DFT results

Crystal	Symmetry	System	Functional	Calculated smallest direct gap [eV]
ordered Mg0.25Cd0.25Zn0.5O	No. 25	(100)-plane biaxial strain: -1%	PBE	0.723